Formula & Symmetry & Functional & Density of states N(E) averaged over approximately E$_F$ ± 0.4 eV [states/eV per atom] \\
\hline
ordered ZrSe$_{0.5}$Te$_{1.5}$ & P3m1 & PBE+D3(BJ) & 0.481 \\